Formula  Symmetry  Case  Method  Electronic permittivity with the gap widened to HSE06's  Static permittivity with the gap widened to HSE06's
sodium cadmium oxide (Na2CdO2)  No. 139  carriers: electrons  PBEsol, with the gap widened to HSE06's  3.4  6.6
barium zincate  No. 152  carriers: electrons  PBEsol, with the gap widened to HSE06's  3.7  15.6
W2B2Se5S  No. 156  carriers: holes  PBEsol, with the gap widened to HSE06's  9.8  10.2
6H-lead iodide  -  -  PBEsol, with the gap widened to HSE06's  5.7  17.6